Relaxed structures from a DFT study of the aqueous equilibrium [Mn(C2H3N3)(H2O)5]²⁺ + C2H3N3 ⇌ [Mn(C2H3N3)2(H2O)4]²⁺ + H2O; ligand, in any protonation state: 1,2,4-triazole

They can include metastable forms and fragments. Learned potentials proposed many of the starting structures.

A dissolved species (4 C, 14 H, 1 Mn, 6 N and 4 O atoms, charge +2, sextet), relaxed in B3LYP-D4 in a continuum of water:
29
pbc="F F F"
Mn 0.79 0.659 -0.22
C -3.432 1.207 -0.326
N -3.358 1.25 1.032
C -2.047 1.119 1.344
N -1.356 1.004 0.23
N -2.23 1.059 -0.828
H -4.36 1.287 -0.889
H -1.646 1.111 2.355
C 0.793 -3.408 1.052
N 0.414 -3.701 -0.222
C 0.358 -2.52 -0.882
N 0.688 -1.555 -0.051
N 0.964 -2.113 1.173
H 0.929 -4.151 1.835
H 0.082 -2.404 -1.927
O 0.016 0.61 -2.332
O 1.293 0.485 1.965
O 2.89 0.572 -0.977
O 1.225 2.847 -0.148
H -4.133 1.361 1.686
H 0.213 -4.625 -0.604
H 0.353 1.291 -2.935
H -0.941 0.813 -2.197
H 2.161 0.817 2.241
H 1.322 -0.495 2.086
H 3.548 1.127 -0.528
H 3.292 -0.31 -1.028
H 0.463 3.433 -0.01
H 1.71 3.231 -0.896

A dissolved species (4 C, 12 H, 1 Mn, 6 N and 3 O atoms, charge +2, sextet), relaxed in B3LYP-D4 in a continuum of water:
26
pbc="F F F"
Mn -0.393 0.385 0.511
C -0.478 -3.809 0.763
N -1.35 -3.74 -0.281
C -1.496 -2.429 -0.569
N -0.748 -1.73 0.261
N -0.103 -2.602 1.105
H -0.156 -4.739 1.227
H -2.13 -2.029 -1.358
C 1.665 2.794 -2.251
N 2.764 2.521 -1.494
C 2.346 1.721 -0.489
N 1.052 1.516 -0.626
N 0.618 2.194 -1.741
H 1.678 3.419 -3.142
H 2.982 1.321 0.298
O -1.519 1.448 2
O -1.773 1.006 -1.107
O 1.052 -0.297 2.047
H 0.885 -1.268 2.093
H -2.589 1.477 -0.876
H -1.519 1.122 2.915
H 3.716 2.855 -1.652
H -1.804 -4.523 -0.753
H -2.434 1.713 1.808
H -1.228 1.632 -1.639
H 0.962 0.041 2.952

A dissolved species (4 C, 14 H, 1 Mn, 6 N and 4 O atoms, charge +2, sextet), relaxed in B3LYP-D4 in a continuum of water:
29
pbc="F F F"
Mn -0.075 0.17 0.037
C 4.007 1.041 -0.827
N 3.514 1.968 -1.693
C 2.167 1.896 -1.598
N 1.852 0.97 -0.718
N 3.015 0.428 -0.228
H 5.068 0.855 -0.671
H 1.47 2.509 -2.165
C -3.259 -2.61 0.592
N -3.581 -1.86 1.68
C -2.672 -0.859 1.734
N -1.836 -0.992 0.727
N -2.205 -2.099 0.003
H -3.807 -3.495 0.276
H -2.65 -0.08 2.492
O -0.148 -1.349 -1.632
O -0.352 1.65 1.681
O 1.323 -1.027 1.345
O -1.22 1.603 -1.235
H 4.052 2.592 -2.295
H -4.353 -2.02 2.329
H -0.869 -1.95 -1.329
H 0.639 -1.905 -1.745
H 0.175 1.503 2.483
H -0.214 2.583 1.451
H 2.206 -0.776 0.984
H 1.264 -1.992 1.271
H -2.027 1.976 -0.845
H -1.488 1.271 -2.107

A dissolved species (4 C, 14 H, 1 Mn, 6 N and 4 O atoms, charge +2, sextet), relaxed in B3LYP-D4 in a continuum of water:
29
pbc="F F F"
Mn -0.111 -0.528 0.779
C 1.511 -0.008 -1.969
N 1.374 -0.769 -0.843
C 2.335 -1.686 -0.952
N 3.002 -1.47 -2.089
N 2.494 -0.408 -2.752
H 0.876 0.845 -2.202
H 2.56 -2.486 -0.25
C -2.28 2.35 -1.49
N -1.453 3.272 -0.927
C -0.644 2.589 -0.083
N -0.964 1.314 -0.129
N -1.999 1.159 -1.019
H -3.052 2.588 -2.22
H 0.139 3.036 0.525
O 1.399 0.549 2.006
O 0.41 -2.507 1.658
O -1.49 -0.247 2.537
O -1.732 -1.512 -0.453
H 3.792 -1.998 -2.463
H -1.444 4.277 -1.103
H 2.333 0.314 1.888
H 1.261 0.6 2.966
H 0.54 -2.551 2.619
H -0.173 -3.253 1.443
H -1.798 -1.054 2.98
H -2.292 0.274 2.368
H -2.433 -1.969 0.037
H -2.16 -0.722 -0.863

A dissolved species with 12 outer waters (4 C, 38 H, 1 Mn, 6 N and 16 O atoms, charge +2, sextet), relaxed in B3LYP-D4 in a continuum of water:
65
pbc="F F F"
Mn 0.196 0.366 0.106
C 2.123 1.298 -2.36
N 1.741 0.313 -1.499
C 2.467 -0.741 -1.875
N 3.238 -0.393 -2.907
N 3.035 0.903 -3.231
H 1.721 2.308 -2.339
H 2.451 -1.734 -1.43
C -2.269 3.054 -2.148
N -1.447 4.025 -1.676
C -0.579 3.401 -0.846
N -0.857 2.115 -0.811
N -1.931 1.89 -1.638
H -3.088 3.232 -2.842
H 0.221 3.896 -0.3
O 1.453 1.689 1.398
O 1.194 -1.374 1.044
O -1.482 0.278 1.626
O -1.121 -0.838 -1.298
H 3.92 -0.981 -3.432
H -1.478 5.045 -1.904
H 2.333 1.248 1.455
H 1.083 1.652 2.312
H 1.007 -1.508 2.005
H 1.154 -2.268 0.609
H -1.618 -0.625 2.001
H -2.343 0.481 1.184
H -1.81 -1.354 -0.791
H -1.615 -0.139 -1.771
O -2.918 -2.293 0.05
H -2.506 -2.433 0.927
H -2.824 -3.142 -0.447
O -0.199 -3.099 -2.483
H 0.204 -3.04 -3.362
H -0.47 -2.183 -2.23
O 3.626 -0.021 1.308
H 4.04 -0.252 2.153
H 2.897 -0.672 1.193
O -1.791 -2.282 2.656
H -0.94 -2.176 3.143
H -2.475 -2.351 3.338
O 0.605 -1.492 3.702
H 0.485 -0.526 3.886
H 1.212 -1.835 4.375
O -2.46 -4.447 -1.596
H -1.639 -4.081 -2
H -2.186 -5.277 -1.176
O 0.081 1.182 3.709
H -0.695 1.054 3.122
H -0.206 1.758 4.455
O -0.589 2.767 5.859
H -0.665 3.708 5.637
H -1.442 2.544 6.265
O 5.09 -1.898 -4.37
H 4.714 -2.677 -4.81
H 5.824 -2.249 -3.84
O -1.583 6.724 -2.317
H -0.78 7.07 -2.738
H -1.725 7.302 -1.55
O -3.802 0.464 0.14
H -3.724 -0.498 -0.012
H -3.338 0.871 -0.62
O 1.161 -3.755 -0.199
H 0.71 -3.591 -1.063
H 0.608 -4.409 0.254

A dissolved species with 12 outer waters (4 C, 38 H, 1 Mn, 6 N and 16 O atoms, charge +2, sextet), relaxed in B3LYP-D4 in a continuum of water:
65
pbc="F F F"
Mn -0.485 0.637 0.593
C -4.754 1.371 0.797
N -4.659 0.567 1.886
C -3.348 0.262 2.003
N -2.673 0.849 1.034
N -3.565 1.552 0.267
H -5.686 1.798 0.431
H -2.928 -0.375 2.778
C -0.364 -3.682 1.103
N -1.572 -3.584 0.488
C -1.778 -2.265 0.276
N -0.748 -1.588 0.741
N 0.146 -2.485 1.265
H 0.092 -4.621 1.411
H -2.658 -1.847 -0.205
O -0.894 0.438 -1.631
O -0.035 0.79 2.783
O 1.691 0.568 0.138
O -0.301 2.858 0.389
H -5.438 0.251 2.507
H -2.195 -4.35 0.231
H -0.294 0.953 -2.234
H -1.798 0.671 -1.894
H 0.942 0.706 2.936
H -0.453 0.11 3.334
H 1.974 1.392 -0.322
H 1.978 -0.195 -0.441
H -1.018 3.202 -0.202
H 0.537 3.091 -0.069
O 2.64 0.522 2.705
H 2.496 0.615 1.735
H 3.269 1.23 2.977
O 0.862 -1.837 -5.027
H 0.273 -1.308 -5.587
H 1.566 -1.213 -4.735
O -6.694 -0.296 3.568
H -7.18 0.427 3.994
H -7.379 -0.821 3.122
O -2.408 3.564 -1.204
H -2.921 2.814 -0.796
H -2.231 3.288 -2.116
O 0.872 1.741 -3.228
H 1.553 1.08 -3.521
H 0.537 2.161 -4.035
O 2.01 2.977 -1.109
H 2.785 3.536 -1.264
H 1.673 2.691 -1.994
O -0.044 -2.178 -2.407
H 0.179 -2.09 -3.362
H -0.44 -1.315 -2.163
O 2.703 -0.18 -3.793
H 3.604 0.037 -4.076
H 2.784 -0.656 -2.926
O 2.641 -2.249 2.497
H 1.733 -2.274 2.099
H 2.791 -1.294 2.671
O 2.401 -1.452 -1.43
H 2.92 -2.114 -0.907
H 1.546 -1.873 -1.7
O 4.385 2.476 3.581
H 5.256 2.448 3.153
H 4.065 3.377 3.417
O 3.8 -3.132 0.198
H 3.481 -2.799 1.078
H 4.756 -2.977 0.193
